DFT results

Task: estimate the r2SCAN+rVV10 result for potassium niobium nitride (KNbN2) (space group R-3m, no. 166).
Answer: E_form -0.95 eV per atom

Q: What does r2SCAN meta-GGA give for Sc2YSbTe2 (space group P63/mmc, no. 194)?
A: The E_form is -1.34 eV per atom.

Task: estimate the r2SCAN meta-GGA result for Pt2O3F2 (space group C2/m, no. 12).
Answer: E_form -0.86 eV per atom

Task: estimate the r2SCAN meta-GGA result for strontium palladium phosphide (SrPd5P3) (space group Cmcm, no. 63).
Answer: E_form -0.71 eV per atom

Task: estimate the r2SCAN meta-GGA result for PdBiSb (space group P213).
Answer: E_form -0.26 eV per atom

Task: estimate the r2SCAN+rVV10 result for Zn2In2N3F (space group P-4m2).
Answer: E_form -0.57 eV per atom

Q: What does r2SCAN meta-GGA give for ZrZnGa2 (space group P4/mmm)?
A: The E_form is -0.53 eV per atom.

Task: estimate the r2SCAN meta-GGA result for the Mg-Pt-Hg compound Mg3Pt2Hg (space group P4/mmm, no. 123).
Answer: E_form -0.68 eV per atom

Task: estimate the r2SCAN meta-GGA result for the Ba-Sr-Pd compound BaSrPd4 (space group F-43m, no. 216).
Answer: E_form -0.64 eV per atom

Task: estimate the r2SCAN+rVV10 result for ReThCN2 (space group P4/mmm, no. 123).
Answer: E_form -0.59 eV per atom

Task: estimate the r2SCAN meta-GGA result for Ca3PbSn2 (space group Cmcm).
Answer: E_form -0.72 eV per atom

Task: estimate the HSE06 hybrid DFT result for ScSr2PO2 (space group I4/mmm, no. 139).
Answer: E_form -2.23 eV per atom

Q: What does DFT (PBEsol) give for HgCsSiTe3 (space group C2/m, no. 12)?
A: The E_form is -0.38 eV per atom.

Q: What does r2SCAN+rVV10 give for cesium gold selenide (CsAuSe) (space group P63/mmc, no. 194)?
A: The E_form is -0.77 eV per atom.

Q: What does HSE06+D3 give for cadmium sulphide (space group R3m, no. 160)?
A: The E_form is -0.71 eV per atom.
In the lab, CdS (wurtzite, P63mc) shows a formation enthalpy of -144.3 kJ/mol (298 K).

Q: What does DFT (PBEsol) give for barium silver oxide (BaAgO2) (space group P4/mmm, no. 123)?
A: The E_form is -1.51 eV per atom.